DFT results

WC run on IrCo3 (space group Pm-3m) finished: calculated electronic band gap = 0.0 eV
DFT (r2SCAN) run on IrRh3Ni12 (space group Imm2) finished: calculated electronic band gap = 0.0 eV